DFT results

crystal	case	method	result
the fourth transition state in the aqueous cleavage of the Si-N bond of Si(OH)3-NH2 (a cluster model of silicon nitride) by water	6 further explicit waters, in pure water, associative path; at this point: Si-N breaks	B3LYP-D4/C-PCM	internuclear distance of the scissile Si–N bond to the leaving group 2.565 Å; abs(ν_imag) 90 1/cm
second intermediate in the aqueous cleavage of the Si-N bond of Si(OH)3-N(SiH3)2 (a cluster model of silicon nitride) by F⁻	3 further explicit waters, etchant at 1 mol/L, associative path; at this point: adduct	B3LYP-D4/C-PCM	internuclear distance of the scissile Si–N bond to the leaving group 2.104 Å; d(Si–F) of the new bond 1.694 Å; angle between the newly bound group and the leaving group at the reaction center 175 degrees
second transition state of the Si-N bond-breaking wet-etch reaction of Si(NHSiH3)3-NH2 (SiN_x cluster model) with aqueous OH⁻	3 further explicit waters, etchant at 1 mol/L, associative path; at this point: H transfer	B3LYP-D4/C-PCM	internuclear distance of the scissile Si–N bond to the leaving group 1.910 Å; abs(ν_imag) 884 1/cm
second transition state in the aqueous cleavage of the Si-N bond of Si(NH2)2-NH in the ring Si(NH2)2NH(SiH2NH) (a cluster model of silicon nitride) by water	3 further explicit waters, in pure water, associative path; at this point: H transfer	B3LYP-D4/C-PCM	internuclear distance of the scissile Si–N bond to the leaving group 1.956 Å; abs(ν_imag) 1006 1/cm
first intermediate in the aqueous cleavage of the Si-N bond of Si(NH2)2F-NHSiH3 (a cluster model of silicon nitride) by HF with HCl	3 further explicit waters, etchant at 1 mol/L, its parts already together, associative path; at this point: adduct	B3LYP-D4/C-PCM	internuclear distance of the scissile Si–N bond to the leaving group 1.714 Å
third intermediate in the aqueous cleavage of the Si-N bond of Si(OH)2-NH in the ring Si(OH)2NH(SiH2NH)2 (a cluster model of silicon nitride) by H3PO4	3 further explicit waters, etchant at 1 mol/L, associative path; at this point: adduct	B3LYP-D4/C-PCM	internuclear distance of the scissile Si–N bond to the leaving group 2.035 Å
the second transition state in the aqueous cleavage of the Si-N bond of Si(OH)3-N(SiH3)2 (a cluster model of silicon nitride) by NH2OH (by its O)	3 further explicit waters, etchant at 1 mol/L, associative path; at this point: H transfer	B3LYP-D4/C-PCM	internuclear distance of the scissile Si–N bond to the leaving group 1.967 Å; abs(ν_imag) 1050 1/cm
first intermediate in the aqueous cleavage of the Si-N bond of Si(NHSiH3)2F-NHSiH3 (a cluster model of silicon nitride) by HF2⁻ with NH4⁺	3 further explicit waters, etchant at 1 mol/L, its parts already together, associative path; at this point: adduct	B3LYP-D4/C-PCM	internuclear distance of the scissile Si–N bond to the leaving group 1.728 Å
the third transition state in the aqueous cleavage of the Si-N bond of Si(NH2)3-NH2 (a cluster model of silicon nitride) by water (helped by H2SO4)	3 further explicit waters, etchant at 1 mol/L, its parts already together, associative path; at this point: 2 H transfers	B3LYP-D4/C-PCM	internuclear distance of the scissile Si–N bond to the leaving group 1.957 Å; abs(ν_imag) 405 1/cm
second intermediate in the H2SO4-assisted hydrolysis of the Si–N bond of Si(NH2)2F-NHSiH3 (silicon nitride cluster model) in aqueous solution	3 further explicit waters, etchant at 1 mol/L, its parts already together, associative path; at this point: adduct	B3LYP-D4/C-PCM	internuclear distance of the scissile Si–N bond to the leaving group 1.697 Å; d(Si–O) of the new bond 1.784 Å; angle between the newly bound group and the leaving group at the reaction center 96 degrees
TS2 (Si–N hydrolysis by H2O, SiCN model cluster Si(NH2)3-NHCH3, aqueous phase)	3 further explicit waters, in pure water, associative path; at this point: Si-N breaks	B3LYP-D4/C-PCM	internuclear distance of the scissile Si–N bond to the leaving group 2.979 Å; abs(ν_imag) 56 1/cm
third transition state in the aqueous cleavage of the Si-N bond of Si(NH2)3-N(SiH3)2 (a cluster model of silicon nitride) by water (helped by ethylenediamine)	3 further explicit waters, etchant at 1 mol/L, associative path; at this point: Si-N breaks	B3LYP-D4/C-PCM	internuclear distance of the scissile Si–N bond to the leaving group 3.035 Å; abs(ν_imag) 42 1/cm